β-gallium(III) oxide in C2/m, O–Ge complex (Oᵢ–Ge_Ga), charge 0, spin 1/2, on the Ga site with 4 O at a mean 1.84 Å, about C1 symmetry, nucleus: Ga with 6 O at 1.94 to 2.10 Å, 2.9 Å from the atom with the most spin; HSE06 (remark: this charge is never the stable one; the isotropic part lacks core polarization); gallium-69 hyperfine parameter along the principal axis of weakest coupling -24.1 MHz; gallium-69 hyperfine parameter along the principal axis of second-strongest coupling -24.7 MHz; largest-magnitude principal value of the ⁶⁹Ga hyperfine tensor -26.0 MHz
ZB gallium(III) arsenide, Te–Ga complex (Te_As–Ga_As), charge 0, spin 1/2, about Cs symmetry, nucleus: Ga with 3 As at 2.45 to 2.47 Å and 1 Ga at 2.56 Å, 2.56 Å from the atom with the most spin; HSE06 (remark: the isotropic part lacks core polarization); gallium-69 hyperfine parameter along the principal axis of weakest coupling 399 MHz; gallium-69 hyperfine parameter along the principal axis of second-strongest coupling 401 MHz; largest-magnitude principal value of the ⁶⁹Ga hyperfine tensor 611 MHz
hexagonal gallium(III) nitride, In–Fe complex (In_Ga–Fe_Ga), charge 0, spin 5/2, about Cs symmetry, nucleus: Ga with 4 N at 1.94 to 1.95 Å, 3.17 Å from the atom with the most spin, mean of 2 alike; HSE06 (remark: the isotropic part lacks core polarization); gallium-69 hyperfine parameter along the principal axis of weakest coupling 4.75 MHz; gallium-69 hyperfine parameter along the principal axis of second-strongest coupling 5.54 MHz; largest-magnitude principal value of the ⁶⁹Ga hyperfine tensor 7.91 MHz
zinc-blende gallium(III) phosphide in F4̄3m, substitutional As on the Ga site (As_Ga), charge -1, spin 1/2, about C3v symmetry, nucleus: Ga with 4 P at 2.35 to 2.36 Å, 6.97 Å from the atom with the most spin, mean of 3 alike; HSE06 (remark: the isotropic part lacks core polarization); gallium-69 hyperfine parameter along the principal axis of weakest coupling 26.2 MHz; gallium-69 hyperfine parameter along the principal axis of second-strongest coupling 26.2 MHz; largest-magnitude principal value of the ⁶⁹Ga hyperfine tensor 29.5 MHz